Simulation summary

Task: estimate the vdW-DF-C09 result for the (10-10) face of stumpflite (PtSb) (11.0 Å film).
Answer: near-Fermi-level density of states (DOS, window half-width ≈ 0.2 eV) 0.473 states/eV per atom

Task: estimate the DFT (PBE) result for AlSc2YN4 [P2/m, No. 10].
Answer: computed largest gap near EF 0.310 eV and computed E_gap (HOMO-LUMO) 0.310 eV